Ba3Bi2ZnO9 (P-3m1); HSE; computed band gap in the presence of spin-orbit coupling: 0.00 eV
HfTa2Mo3 (P4/mmm); r²SCAN; computed band gap in the presence of spin-orbit coupling: 0.00 eV